Simulation summary

formula  system  theory  remark  Bader charge of Ir (ground state) [e]  Bader charge of Ir (with the core hole, counting its charge) [e]
(111) surface of iridium with 25% of its fcc hollows occupied by oxygen in a 2×2 superstructure  surface Ir atom (bonded to O and 9 Ir, and to C of the adsorbate; 1.0 Å below the adsorbate-free surface's top heavy atom) beside reacted CoCp(CO)2 (split into C6H5CoO (on Ir) and CO (on Ir)), surface concentration Γ = 0.98 nm⁻²  r2SCAN on r2SCAN+rVV10 geometries  other products may be lower  0.27  0.10